DFT results

Q: What does r²SCAN-D4 on a saddle from the learned potential OrbMol-v2 give for the oxidative addition reaction Fe(CO)4 + H2 → FeH2(CO)4 in the gas phase (remark: not checked against measurements; DFT didn't confirm this saddle)?
A: The transition-state electronic energy relative to the separated reactants (triplet path) is 160.4 kJ/mol.

Task: estimate the PW6B95-D3(BJ) on a saddle from the learned potential OrbMol-v2 result for the gas-phase reaction NH3 + Si(OH)3(Si(OH)3) → SiH(OH)3 + Si(OH)3(NH2) (second reactant: a molecular model of an oxygen vacancy, which is an Si-Si bond; surface modeled: silica) (remark: not checked against measurements; DFT didn't confirm this saddle).
Answer: transition-state energy without ZPE or thermal corrections vs. the free reactants (singlet route, step 2 of 2) 56.8 kJ mol⁻¹

Task: estimate the PBE0-D3(BJ) on a saddle from the learned potential OrbMol-v2 result for the homogeneous gas reaction in which MoCl4 and Al(CH3)3 swap ligands to yield Mo(CH3)Cl3 and Al(CH3)2Cl (remark: not checked against measurements; DFT didn't confirm this saddle).
Answer: transition-state electronic energy relative to the separated reactants (triplet path, step 2 of 2) -89.3 kJ/mol

Q: What does PW6B95-D3(BJ) on a saddle from the learned potential OrbMol-v2 give for the protonolysis reaction TiBr4(g) + N2H4(g) → Ti(NH2NH)Br3(g) + HBr(g) (remark: not checked against measurements; DFT didn't confirm this saddle)?
A: The transition-state energy without ZPE or thermal corrections vs. the free reactants (singlet route, step 1 of 2) is -0.1 kJ mol⁻¹.